At the hybrid DFT (HSE06) level, GaRu4Mo2Nb2Li3Ge3 in Cm, #8 shows a theoretical density of 8.47 g/cm^3 and a signed distance to the hull of all other phases (positive above) of 67 meV/atom.

At the DFT (r2SCAN) level, NbTiBiSrO6 in F-43m, #216 shows a theoretical density of 6.97 g/cm^3, a signed distance to the hull of all other phases (positive above) of 282 meV/atom, an atomization energy per atom of 5.83 eV per atom and an electronic DOS g(E_F) of 0.38 per eV per atom.

According to r2SCAN+rVV10, In2HgS3I2 in C2, #5 has a theoretical density of 5.30 g/cm^3, a signed distance to the hull of all other phases (positive above) of 74 meV/atom and an atomization energy per atom of 2.81 eV per atom.

According to r2SCAN+rVV10, ScSbS3 in P21/m, #11 has a theoretical density of 3.76 g/cm^3, a signed distance to the hull of all other phases (positive above) of 48 meV/atom and an atomization energy per atom of 4.47 eV per atom.

According to rev-vdW-DF2, Y2Te3 (yttrium telluride) in P2/m, #10 has a theoretical density of 5.43 g/cm^3 and a signed distance to the hull of all other phases (positive above) of 49 meV/atom.

According to DFT (r2SCAN), Hf6O in P-31c has a theoretical density of 13.28 g/cm^3, a signed distance to the hull of all other phases (positive above) of -20 meV/atom, an atomization energy per atom of 6.72 eV per atom and an electronic DOS g(E_F) of 0.41 per eV per atom.

At the DFT (r2SCAN) level, Sn8Ge3Si in P-4, #81 shows a theoretical density of 5.23 g/cm^3, a signed distance to the hull of all other phases (positive above) of 61 meV/atom and an atomization energy per atom of 3.47 eV per atom.

According to DFT (PBEsol), MgPtGe (magnesium platinum germanide) in F-43m, #216 has a theoretical density of 8.85 g/cm^3, a signed distance to the hull of all other phases (positive above) of 80 meV/atom and an electronic DOS g(E_F) of 0.448 per eV per atom.